First-principles data

r2SCAN+rVV10 gives the ligand transfer F* + Zn(C2H5)2 → C2H5* + ZnF(C2H5), which hands C2H5 to a top Al atom (originally bonded to 4 F and 2 O) on a-AlOF (1.39 nm² cell) (remark: one site of one small amorphous model; the ligand ends on another atom; the starting site has a lower form) a C-Al distance after reaction between the atoms meant to be bonded of 3.24 angstrom.